{"formula": "the reaction CH2C(CH2)NH2* → CH2C(CH)NH2* + H* on Mo/N-terminated β-Mo2N(001)", "xc": "r²SCAN+rVV10//rev-vdW-DF2", "remark": "the same calculation in rev-vdW-DF2 missed its lab check; the program warned about an electronic state", "activation barrier from the adsorbed reactant [eV]": 0.51}
{"formula": "the reaction CH3CH(CH3)NC(CH3)NC(CH)CH3* → CH3CH(CH3)NC(CH3)N* + CH3CCH* on Co/Si-terminated CoSi(100)", "xc": "optB88-vdW//rev-vdW-DF2", "remark": "the same calculation in rev-vdW-DF2 missed its lab check", "activation barrier from the adsorbed reactant [eV]": 0.47}
{"formula": "the reaction CH3C(C)C(C)CH* → CH2C(C)C(C)CH* + H* on Ru(10-11)", "xc": "r²SCAN+rVV10//rev-vdW-DF2", "remark": "the same calculation in rev-vdW-DF2 missed its lab check", "activation barrier from the adsorbed reactant [eV]": 0.52}
{"formula": "scission of SiF3I* into SiF2I* and F* on the (011) face of IrSi terminated by Si (axes b < a < c)", "xc": "rev-vdW-DF2", "remark": "this method missed its lab check; the path may rise further; only an estimate, as no saddle converged; further bonds break past the saddle", "activation barrier from the adsorbed reactant [eV]": 0.50, "energy of the transition state relative to the gas-phase reactant [eV]": 0.08}
{"formula": "reaction MoO(Cp)* → MoO* + (Cp)* on Mo(110)", "xc": "rev-vdW-DF2", "remark": "this method missed its lab check", "activation barrier from the adsorbed reactant [eV]": 0.87}
{"formula": "the reaction CHCHCH* → CHCHC* + H* on Hf/N-terminated HfN(100)", "xc": "rev-vdW-DF2", "remark": "this method missed its lab check; the program warned about an electronic state; a much lower path may exist", "activation barrier from the adsorbed reactant [eV]": 1.49}
{"formula": "bond scission in CH2CH* yielding CH2C* + H* on hexagonal MoSi2(10-11) terminated by Si atoms", "xc": "RPBE//rev-vdW-DF2", "activation barrier from the adsorbed reactant [eV]": 1.11}
{"formula": "reaction SiH2OCH(CH2N(CH3)2)(CH3)* → SiHOCH(CH2N(CH3)2)(CH3)* + H* on Ni/Si-terminated NiSi(010) (axes b < a < c)", "xc": "rev-vdW-DF2", "remark": "this method missed its lab check; further bonds break past the saddle", "activation barrier from the adsorbed reactant [eV]": 0.31}
{"formula": "COOH(a) → CO(a) + OH(a), CoSi2(110), Co/Si termination", "xc": "r²SCAN+rVV10//rev-vdW-DF2", "remark": "the same calculation in rev-vdW-DF2 missed its lab check; the saddle is mainly another motion than the bond's breaking", "activation barrier from the adsorbed reactant [eV]": 1.03}
{"formula": "reaction Al(N(CH3)2)(dmap)* → Al(N(CH3)2)* + dmap* on Al/Ni-terminated NiAl(110)", "case": "dmap: 1-dimethylamino-2-propoxide", "xc": "RPBE//rev-vdW-DF2", "remark": "a much lower path may exist; DFT didn't follow the whole path", "activation barrier from the adsorbed reactant [eV]": 1.66}
{"formula": "the reaction Ti(N(CH3)2)2* → Ti(N(CH3)2)* + N(CH3)2* on Si-terminated TiSi(210) (axes b < c < a)", "xc": "optB88-vdW//rev-vdW-DF2", "remark": "the same calculation in rev-vdW-DF2 missed its lab check; the saddle has no imaginary mode on a rigid slab", "activation barrier from the adsorbed reactant [eV]": 1.01}
{"formula": "CH2CC* dissociation into CHCC* + H* on ScSi(010) (Sc/Si termination, c < a < b setting)", "xc": "RPBE//rev-vdW-DF2", "activation barrier from the adsorbed reactant [eV]": 1.36}
{"formula": "CH3CO(ads) → CH3(ads) + CO(ads) on δ-Ni2Si(100) with Ni termination, axes b < a < c", "xc": "RPBE//rev-vdW-DF2", "activation barrier from the adsorbed reactant [eV]": 0.82}
{"formula": "elementary step CH2CHCH* → CH2CCH* + H* at the Al/Rh-terminated (110) surface of RhAl", "xc": "optB88-vdW//rev-vdW-DF2", "remark": "the same calculation in rev-vdW-DF2 missed its lab check", "activation barrier from the adsorbed reactant [eV]": 0.89}
{"formula": "the reaction BH2* → BH* + H* on Rh(111)", "xc": "optB88-vdW//rev-vdW-DF2", "remark": "the same calculation in rev-vdW-DF2 missed its lab check", "activation barrier from the adsorbed reactant [eV]": 0.01}
{"formula": "*CFCCHC(CF2)O → *CF2CCHCCF + *O on theta-CuAl2(001) (Al-terminated)", "xc": "RPBE//rev-vdW-DF2", "activation barrier from the adsorbed reactant [eV]": 1.11}
{"formula": "reaction Al(Me-amd)(CH3)* → Al(CH3)* + Me-amd* on Al-terminated RuAl(100)", "case": "Me-amd: N,N'-dimethylacetamidinate", "xc": "RPBE//rev-vdW-DF2", "activation barrier from the adsorbed reactant [eV]": 0.45}
{"formula": "HCO(a) → CO(a) + H(a) on the (110) face of CsCl-prototype RuSi terminated by both Ru and Si", "xc": "optB88-vdW//rev-vdW-DF2", "remark": "the same calculation in rev-vdW-DF2 missed its lab check; the saddle is mainly another motion than the bond's breaking", "activation barrier from the adsorbed reactant [eV]": 0.40}
{"formula": "decomposition of surface-bound CHNH to surface-bound HCN and hydrogen adatom on Ir(111)", "xc": "RPBE//rev-vdW-DF2", "activation barrier from the adsorbed reactant [eV]": 1.46}
{"formula": "ligand dissociation step Al(N(CH3)2)Cl_ads → AlCl_ads + N(CH3)2_ads on the Al-terminated Al3Ta(110) slab", "xc": "optB88-vdW//rev-vdW-DF2", "remark": "the same calculation in rev-vdW-DF2 missed its lab check", "activation barrier from the adsorbed reactant [eV]": 1.13}
{"formula": "elementary step CH3OH* → CH2OH* + H* at the Al/Co-terminated (110) surface of CoAl", "xc": "r²SCAN+rVV10//rev-vdW-DF2", "remark": "the same calculation in rev-vdW-DF2 missed its lab check; the slab's lower magnetic state isn't used", "activation barrier from the adsorbed reactant [eV]": 0.53, "energy of the transition state relative to the gas-phase reactant [eV]": -0.12}
{"formula": "the reaction SiClF2* → SiClF* + F* on Si-terminated NiSi2(111)", "xc": "RPBE//rev-vdW-DF2", "activation barrier from the adsorbed reactant [eV]": 1.17}
{"formula": "scission of CH2NH2* into CHNH2* and H* on the (011) face of PtSi terminated by Si (axes b < a < c)", "xc": "RPBE//rev-vdW-DF2", "activation barrier from the adsorbed reactant [eV]": 1.18}
{"formula": "breakup of surface-bound SiClI into surface-bound SiI and Cl fragments on (021)-oriented, Si-terminated C49 TiSi2 (crystal axes chosen so that a < c < b)", "xc": "r²SCAN+rVV10//rev-vdW-DF2", "remark": "the same calculation in rev-vdW-DF2 missed its lab check; the saddle has no imaginary mode on a rigid slab; the surface itself rearranges", "activation barrier from the adsorbed reactant [eV]": 0.26}